Simulation summary

trimethylsilylated α-cristobalite SiO2(101) (2.4 OSiMe3/nm², 2.4 OH/nm²), C atom (in a molecule with no bond to the surface; bonded to 3 H and C) of intact adsorbed EtOH, surface concentration Γ = 0.61 nm⁻² by PBEsol ΔSCF on r2SCAN+rVV10 geometries (remark: not checked against measurements; one of several forms of this termination) => core-level C 1s binding-energy shift (relative to C bonded to 3 H and C in gaseous EtOH) -0.96 eV